## cubic Lu2O3(110) contacted by fluorite-type NiSi2(110)
r²SCAN+rVV10 with HSE06 band edges results
remark: this method failed a lab check: a barrier's change between two metals on one substrate
Schottky barrier to the conduction band: 1.90 eV
Schottky barrier to the valence band: 3.81 eV

## SnO monolayer/TaSe2
r²SCAN+rVV10 with HSE06 band edges results
remark: this method failed a lab check: a barrier's change between two contacts, against spectra
Schottky barrier to the conduction band: 3.029 eV
Schottky barrier to the valence band: 0.96 eV